Computed values

At the PBEsol level, AgCuCoSn [F-43m, #216] shows a lattice constant a of 6.170 Å, a crystallographic density Dx of 9.869 g/cm³, a mean NN distance of 2.672 Å, a minimum first-shell distance around Ag of 2.672 Å and a largest Ag–ligand distance in the first coordination shell of 2.672 Å. At the PBE level, BaAg2Al [R-3m, #166] shows an E_f of -0.29 eV per atom. According to WC, PbSnSTe [Pmm2, #25] ((001)-plane biaxial strain: +0.5%) has a calculated band gap of 0.00 eV. According to PBE, Zr4CN3 [R-3m, #166] ((10-10)-plane biaxial strain: +0.75%) has a calculated band gap of 0.00 eV.